Task: estimate the PBEsol ΔSCF on HSE06 geometries result for a Hf atom (bonded to 6 O at 2.04 to 2.23 Å; 4.7 Å into the amorphous HfO2 from the SiO2/HfO2 interface nearest the channel's lower face) in a stack of HfO2/SiO2 doped with La on (001)-oriented Si (remark: atoms' shifts narrowly missed their lab check; one small model of the interface; a final state kept from drawing electrons into an empty level; the frozen core made Hf's shifts 21% too large in test molecules).
Answer: ΔBE(Hf 4f) vs. the amorphous HfO2 interior mean 0.27 eV, Hf 4f XPS shift (initial-state part, referenced to the average peak position inside the amorphous HfO2 film) 0.28 eV and final-state (relaxation) component of the Hf 4f chemical shift referenced to the mean peak position inside the amorphous HfO2 -0.01 eV

Q: What does r2SCAN+rVV10 give for the band of the antisymmetric deformation of CH3 bonded to C (mixed with the scissor of CH2 bonded to C and N; 3 modes per cell) at the reacting site after the step (O)2Hf(NEtMe)2* + H2O → (O)2Hf(NEtMe)(OH)* + HNEtMe (earlier: Hf(NEtMe)4 binds at O-H and loses NEtMe as HNEtMe, then the grafted group loses NEtMe as HNEtMe to another O-H) on amorphous SiO2 with 4.1 OH per nm² (1.5 nm² cell) (remark: such values missed their lab check in r2SCAN+rVV10; one small patch, and a learned potential made the glass; the product may have lower forms)?
A: The lower end of the band's harmonic frequency range is 1469 cm⁻¹, the highest harmonic frequency in the band is 1494 cm⁻¹, the vibrational wavenumber (harmonic, probing field normal to the surface) is 1477 cm⁻¹ and the harmonic vibrational frequency (E ∥ surface) is 1484 cm⁻¹.

Task: estimate the r2SCAN result for MgZnO2 (Pmc21) with Si on 12.5% of the Mg sites (2.6×10²¹ cm⁻³) (ordered alloy, periodic array of neutral dopants, at the undoped r2SCAN lattice, no spin-orbit coupling) (remark: not checked against measurements).
Answer: dopant-induced VB edge shift (host-core reference) -0.187 eV, retained spectral weight at the valence band maximum (VBM) 80 %, Si character of the VBM 0.2 %, host-core-aligned shift of the conduction band minimum (CBM) with doping -0.360 eV, CBM spectral weight 94 % and Si share of the CB edge 2.2 %

Task: estimate the r2SCAN with HSE06 band edges result for interstitial Ar in cubic BAs (F-43m) (with the pure elements as reservoirs) (remark: a lower state may be missing; not converged with the cell's size; not checked against measurements).
Answer: defect formation energy at mid-gap 11.29 eV and stable charge state q at midgap EF 0.00 e

Task: estimate the harmonic transition-state theory on rev-vdW-DF2 result for the elementary step CCHCHCHCCC* → CCHCHCHC* + C2* on RuAl(110) with mixed Al/Ru termination (remark: this method missed its lab check on barriers).
Answer: log₁₀ of the forward rate constant kf (s⁻¹) at 200 °C 6.4, log₁₀ of the forward rate constant kf (s⁻¹) at 300 °C 7.5, log₁₀ of the forward rate constant kf (s⁻¹) at 400 °C 8.4 and base-10 logarithm of the per-site reverse rate constant in s⁻¹ at 300 °C and unit coverages 4.9

Task: estimate the harmonic transition-state theory on r2SCAN+rVV10//rev-vdW-DF2 result for the reaction Ni(Me-amd)2* + O* → Ni(CH3NC(CH3)NCH2)(Me-amd)* + OH* on Ni(111) (Me-amd: N,N'-dimethylacetamidinate) (remark: the same calculation in rev-vdW-DF2 missed its lab check on barriers; its magnetic state may differ from rev-vdW-DF2's; the barrier may be too low, as DFT didn't follow the whole path).
Answer: lg(kf/s⁻¹) at 200 °C, site-normalised, unit coverages 3.8, lg(kf/s⁻¹) at 300 °C, site-normalised, unit coverages 5.5, lg(kf/s⁻¹) at 400 °C, site-normalised, unit coverages 6.7 and base-10 logarithm of the per-site reverse rate constant in s⁻¹ at 300 °C and unit coverages 4.0

Task: estimate the r2SCAN+rVV10 on r2SCAN geometries result for cleavage through a sheet of Zn on Ru sites in the (0001) plane of Ru (ruthenium metal) (P63/mmc, hexagonal) (Γ_Zn = 3.95 nm⁻² (1 per 4 primitive 2D cells), cell charge q = 0, cleaved between atomic planes spaced by 2.13 Å) (remark: not checked against measurements; r2SCAN probably overstates the clean faces' magnetism).
Answer: W_sep(with Zn) − W_sep(pure) per Zn atom for rigid cleavage -1.37 eV, rigid-block cohesive strength estimated at the separation of maximum traction in r2SCAN 36.6 GPa and relative change in cohesive strength vs. the pure crystal (estimated at the r2SCAN peak-stress separation) -12.9 %

Task: estimate the r2SCAN result for an O dangling bond (backed by one Si) with added F near the interface of SiO2 on Si0.75Ge0.25(001) strained to Si (depth in a-SiO2 = 5.4 Å, relative to interface 1) (remark: one site in one model; one charge is only metastable; a lower structure may be missing; the passivant doesn't stay bonded at the defect; the defect moves or rebonds away from this site; the same calculation in HSE06 missed its lab check).
Answer: Fermi level position above the Si0.75Ge0.25 VBM where the stable charge state changes between 0 and -1 -1.26 eV and Fermi level position above the Si0.75Ge0.25 VBM where the stable charge state changes between -1 and -2 0.88 eV

Task: estimate the harmonic transition-state theory on r2SCAN+rVV10//rev-vdW-DF2 result for the reaction BH3* → BH2* + H* on Rh(111) precovered with 1.3 hfac per nm² (1.57 nm² cell, hfac: hexafluoroacetylacetonate) (remark: the same calculation in rev-vdW-DF2 missed its lab check on clean surfaces' barriers; the slab's lower magnetic state isn't used).
Answer: log₁₀ of the forward rate constant kf (s⁻¹) at 200 °C 12.4, log₁₀ of the forward rate constant kf (s⁻¹) at 300 °C 12.7, log₁₀ of the forward rate constant kf (s⁻¹) at 400 °C 12.9 and base-10 logarithm of the per-site reverse rate constant in s⁻¹ at 300 °C and unit coverages 11.5

Task: estimate the r2SCAN+rVV10 result for a Hf atom (bonded to 4 I, and to O of the surface) of intact adsorbed HfI4 on amorphous Si2N2O with 1.7 NH2, 3.4 OH and 3.4 NH per nm² (coverage 0.85 per nm²) (remark: one small patch, and a learned potential made the glass; the surface is metastable, as it has a lower form; a bond of the surface opens).
Answer: shortest Hf–I bond length 2.74 angstrom, distance from Hf to its farthest bonded I neighbor 2.81 angstrom, bond length between adsorbate Hf and surface O 2.03 angstrom and height above the topmost non-hydrogen atom of the adsorbate-free surface 1.7 angstrom

Q: What does B3LYP-D4/C-PCM give for the reaction of the HF2⁻ anion with SiF3–Ge(SiH3)3 (model compound for SiGe) that cleaves the Si–Ge linkage in water (associative pathway, 3 additional explicit waters, etchant concentration 1 mol/L) (remark: this method missed its lab check; the vibrations don't confirm a saddle; ωB97M-V's barriers for Ge and SiGe are far above those from measured etch rates)?
A: The G(top) − G(bottom) at 25 °C for the two points that set the ωB97M-V barrier is 31.3 kJ/mol.

Q: What does TASK give for near-interface W_Ga plus H in an a-HfO2/a-InGaZnO4 stack (depth in a-InGaZnO4 = 1.4 Å, relative to interface 1) (remark: one site in one model; one charge is only metastable; the glass itself may hold the carrier; not checked against measurements)?
A: The ε(+1/0) − E_VBM, a-InGaZnO4 is 3.07 eV.

Q: What does r2SCAN give for fluorine hopping between interstitial positions in V (vanadium) (Im-3m, cubic) (at the highest-energy saddle point for 3D diffusion, F coordinated by 4 V) (remark: run without spin, though r2SCAN would give the crystal moments; rough, from a coarse k-mesh)?
A: The Ω_rel is 11.1 Å³.

Q: What does r2SCAN on r2SCAN+rVV10 geometries give for one Kr atom in LaAlO3 glass (at one cell's bottleneck, in a ring of 2 Al, 2 La and 4 O atoms, centred 2.11 Å from the nearest atom of the undisturbed glass, closest contact Kr to O 2.54 Å) (remark: not checked against measurements; a learned potential made the glass; bonds of the glass change; a lower path may be missing)?
A: The gas permeation barrier, taken as the maximum insertion energy along the easiest path through the glass with respect to the free gas is 4.95 eV.

Q: What does r2SCAN on HSE06 geometries give for the F_{O}–Sr_{Hf} pair in polar orthorhombic hafnia (Pca21, orthorhombic) (charge 0, spin 1/2, on the O site with 3 Hf at a mean 2.10 Å, about C1 symmetry, nucleus: O with 3 Hf at 2.03 to 2.14 Å, 4.54 Å from the atom with the most spin) (remark: this charge is never the stable one; the electron may be partly the host's own)?
A: The ¹⁷O quadrupolar coupling constant CQ is 1.35 MHz and the site spin magnetisation (Voronoi-cell integration) is 0.021 electrons.

Task: estimate the DD-r2SCAN result for the N_{Ge}–Sn_{Ge} pair in diamond-cubic germanium (M_tot = 0 μ_B at q = +1, M_tot = 1 μ_B at q = 0) (remark: depends on the cell's size).
Answer: (+/0) CTL above the VBM 0.26 eV and (+/0) CTL below the CBM 0.44 eV

Task: estimate the LAK on r2SCAN geometries result for GaSb (F-43m) with Sn on 1.56% of the Ga sites (2.7×10²⁰ cm⁻³) (periodic array of neutral dopants, at the undoped r2SCAN+rVV10 lattice, no spin-orbit coupling) (remark: not checked against measurements).
Answer: electron–dopant scattering potential (rms matrix element × cell volume) for states 0.89 Å⁻¹ apart and 0.18 eV from the band edge 58 eV Å³

Task: estimate the r2SCAN+rVV10 result for a W-site Nb next to a S-site Cl in an unsupported 2H-WS2 monolayer.
Answer: most stable charge state for EF at midgap 0.00 e

Q: What does r2SCAN give for polar orthorhombic (Pca21) HfO2 with Eu on 6.25% of the cation sites and compensating vacancies on 1.56% of the O sites (stress-free, one quasi-random Hf30Eu2O63 cell, uniform polarization reversal with oxygen crossing the cation planes, through Pbcm) (remark: not checked against measurements)?
A: The polarization reversal barrier is 169.9 meV per formula unit, the E_reversed − E_initial (dopants fixed in place) is 4.2 meV per formula unit and the spontaneous polarisation along c, taken as half the switched charge is 68.2 μC cm⁻².

Task: estimate the r2SCAN result for the Mn-Ru pair (Mn on Cu's site and Ru on Cu's site) in Cu (copper) (Fm-3m, cubic) (supercell of 108 sites, pair 4.39 Å apart on sites 4.37 Å apart with 2 host neighbours in common, moments aligned parallel) (remark: this method missed its lab check on indium's pairs in Cu and Ag).
Answer: pair binding energy (positive when binding is favorable) 0.041 eV

Task: estimate the harmonic transition-state theory on r2SCAN+rVV10//rev-vdW-DF2 result for SiH3N(CH3)2* dissociating to SiH2N(CH3)2* + H* on Ni/Si-terminated NiSi(111) at 0.6 iPr-dad/nm² (1.54 nm² cell, iPr-dad: 1,4-diisopropyl-1,4-diazabutadiene) (remark: the same calculation in rev-vdW-DF2 missed its lab check on clean surfaces' barriers; an adsorbed state may be short-lived; may be too fast, as any rise to the separated fragments isn't counted).
Answer: log₁₀ of the forward rate constant kf (s⁻¹) at 200 °C 12.7, log₁₀ of the forward rate constant kf (s⁻¹) at 300 °C 12.8 and log₁₀ of the forward rate constant kf (s⁻¹) at 400 °C 12.9

Q: What does rev-vdW-DF2//r2SCAN+rVV10 give for the reaction OH* + H* → O* + H2(g) (elimination from an adsorbed fragment; the group's H leaves with the other site's H) at two neighbouring top atoms (In-OH and In-H) on otherwise hydrogen-covered InN(0001) surface (θ(H) = 3/4, in-plane cell area 1.30 nm²) (remark: not checked against measurements; the surface rearranged as it relaxed)?
A: The activation energy is 1.24 eV and the ΔE‡_rev (adsorbed products) is 0.43 eV.

Task: estimate the transition-state theory on RPBE//r2SCAN+rVV10 result for the etch step (*C)3Si• + COF2(g) → (*C)3SiF + COF(g) (the dangling bond taking F from COF2) on (0001)-oriented 4H-SiC in which every outermost silicon atom carries one hydrogen atom (0.98 nm² surface cell) (remark: r2SCAN+rVV10 missed its lab check on barriers; on the hexagonally stacked one of this polytype's two terraces; semilocal DFT tends to lower or remove radicals' barriers).
Answer: log10 of the elementary-step rate per free surface site in s⁻¹ from the gas at p = 1 Torr and T = 25 °C -13.5, log10 of the elementary-step rate per free surface site in s⁻¹ from the gas at p = 1 Torr and T = 250 °C -6.4 and log10 of the elementary-step rate per free surface site in s⁻¹ from the gas at p = 1 Torr and T = 600 °C -2.3

Q: What does r2SCAN give for an O atom (bonded to 2 In and 1 Zn; 3.89 Å from the defect) at two interstitial H from a split H2 (charge 0; as one H on metal and a hydroxyl; the metals nearest to either H are In at 1.9 Å, Zn at 2.4 Å, Zn at 2.4 Å, Zn at 2.5 Å and Zn at 2.5 Å) in amorphous In-Ga-Zn oxide (In:Ga:Zn = 2:1:2) (remark: such values missed their lab check; a learned potential made the glass)?
A: The ¹⁷O quadrupole coupling C_Q (eQV_zz/h) is -4.43 MHz and the EFG tensor asymmetry is 0.84.

Q: What does HSE06 ΔSCF on r2SCAN+rVV10 geometries give for a C atom (bonded to 3 H and C; 2.3 Å above the adsorbate-free surface's top heavy atom) of intact adsorbed Hf(NEtMe)4 on amorphous Al2O3 surface at a coverage of 7.2 OH per nm² (θ = 0.45 nm⁻²) (remark: its lab check passed, but had no case like this; one small patch, and a learned potential made the glass; the surface is metastable, as it has a lower form; at best metastable, as a reacted form is lower)?
A: The C 1s BE (vs. E_vac of the adsorbate-free surface, one-point calibration to experiment) is 289.65 eV.

Q: What does r2SCAN with HSE06 band edges give for the point defect Ru_{Si} in Si2CN4 (silicon carbodiimide nitride) (Aea2, orthorhombic) (Δμ_Ru = 0 eV, Δμ_Si = -2.98 eV, relative to the elemental phases) (remark: the host itself is unstable; the chemical potentials are unsure; not checked against measurements)?
A: The defect formation energy at the valence band maximum (q = +2) is 1.68 eV, the defect formation energy at the valence band maximum (q = +1) is 1.86 eV, the defect formation energy at the valence band maximum (q = 0) is 3.38 eV, the defect formation energy at the valence band maximum (q = -1) is 6.31 eV, the defect formation energy at the valence band maximum (q = -2) is 10.80 eV and the defect formation energy at mid-gap is 3.38 eV.

Task: estimate the rev-vdW-DF2 result for HI(ads) → H(ads) + I(ads) over Mo(110) at 1.7 nm⁻² C6H6 precoverage (surface cell area 1.75 nm²) (remark: not checked against measurements).
Answer: ΔE_rxn (species adsorbed separately) -2.50 eV

Task: estimate the G0W0@ωB97X-D3(BJ)//ωB97X-D3(BJ) result for gaseous CoHF (name: fluorohydridocobalt) (remark: not checked against measurements).
Answer: vertical ionization energy from occupied level 7 (counted from the HOMO, degenerate levels as one) 15.0 eV, vertical ionization energy from occupied level 8 (counted from the HOMO, degenerate levels as one) 15.7 eV, vertical ionization energy from occupied level 9 (counted from the HOMO, degenerate levels as one) 16.5 eV and vertical ionization energy from occupied level 10 (counted from the HOMO, degenerate levels as one) 34.9 eV

Q: What does PBEsol ΔSCF on r2SCAN+rVV10 geometries give for a C atom (bonded to 3 F and C; C-F 1.32 to 1.37 Å, C-C 1.54 Å) of intact adsorbed hexafluoroacetylacetone (enol) on clean MgO(100) surface (θ = 0.71 nm⁻²) (remark: its lab check passed, but had no case like this; at best metastable, as a reacted form is lower; a bond of the surface opens; less sure, as electrons probably drifted into a level that the hole pulls down)?
A: The C 1s BE (vs. E_vac of the adsorbate-free surface, one-point calibration to experiment) is 296.63 eV.

Q: What does HSE06 on r2SCAN+rVV10 geometries give for a parallel bilayer of boron phosphide in Ab Bc stacking (sites lettered from the bottom, anions in capitals) (remark: not checked against measurements)?
A: The calculated band gap is 1.19 eV.

Task: estimate the r2SCAN+rVV10 result for a freestanding Ga2O3 membrane with (010) faces and 7 cation layers, taken from the β polymorph (C2/m) (indices defined for lattice constants 12.2, 3.0, 5.8 Å, nothing adsorbed) (remark: not checked against measurements).
Answer: absolute in-plane polar displacement of the cations with respect to the anions at mid-film 0.056 angstrom and size of the out-of-plane polar shift between the cation and anion sublattices in the middle of the film 0.000 angstrom

Q: What does HSE06 on r2SCAN geometries give for an O atom (bonded to 2 In and 2 Zn; 3.03 Å from the defect) at interstitial H (charge +1; as a hydroxyl; nearest metals Zn at 2.3 Å, Zn at 2.3 Å, Zn at 2.6 Å, In at 2.6 Å and In at 2.8 Å) in amorphous indium-zinc oxide (1:1 In:Zn) (remark: such values missed their lab check; a learned potential made the glass)?
A: The ¹⁷O quadrupole coupling C_Q (eQV_zz/h) is -2.13 MHz.